Calculated properties

According to DFT (r2SCAN), Hg substituting for In (site 1 of 4) in Al2GaIn4N7 (space group Cm) (substituted fraction x = 1/8) has a calculated energy separation between the highest filled and lowest empty states of 0.000 eV.
According to DFT (r2SCAN), LaSi4Sr (space group I-4m2) has a mean atomic volume of 22 Å^3/atom.